ordered Sn₀.₅Si₀.₅C in P6₃mc, hexagonal
functional: GGA-PBE
mean electronic relative permittivity: 8.464